r2SCAN run on LiIrB (Fddd), (011) surface, ending in half a plane of Li over Ir finished: outward displacement of the outermost Li atoms relative to the slab centre = -0.06 angstrom